Calculated properties

HSE06 ΔSCF on r2SCAN geometries gives an In atom (neighbours O at 2.02, 2.12 and 2.14 Å; H at 1.75 Å; nearest metal Zn at 2.97 Å; 1.75 Å from the defect) at an O vacancy holding one H (charge +1; as H on metal; the missing O was bonded to 2 In and 1 Zn; nearest metals In at 2.1 Å, Zn at 2.5 Å, In at 2.6 Å, Zn at 2.9 Å and Zn at 3.7 Å) in low-density amorphous structure of InGaZnO4 at 4.75 grams per cubic centimetre (remark: not checked against measurements; a learned potential made the glass; without the cell's charged background, about 0.2 eV higher per unit of positive charge) a ΔBE(In 3d) relative to the In mean in the defect-free film of 0.53 eV.